Computed values

Crystal	Functional	Result
gaseous SeH(SiMe3)	PBE0-D3(BJ)	Se-H bond distance, center to ligand 1.466 Å; Se-Si bond distance, center to ligand 2.299 Å; IAO atomic charge at the Se centre -0.31 e; Q_Bader of the central Se -0.56 e
gaseous SeH(CF3)	PBE0-D3(BJ)	Se-H bond distance, center to ligand 1.465 Å; Se-C bond distance, center to ligand 1.957 Å; IAO atomic charge at the Se centre 0.01 e; Q_Bader of the central Se 0.28 e